First-principles data

We ran hybrid DFT (HSE06) on a Si atom (bonded to 1 H at 1.59 Å and 3 Si at 2.34 to 2.35 Å; bonded to the added H; 8.7 Å into the Si from the interface) at interstitial H (charge +1; 7.6 Å into the Si from the interface) in a stack of SiO2-covered Si(110) (remark: one small model of the interface) and found that its intrinsic-atomic-orbital (IAO) charge of Si (ground state) is 0.22 e.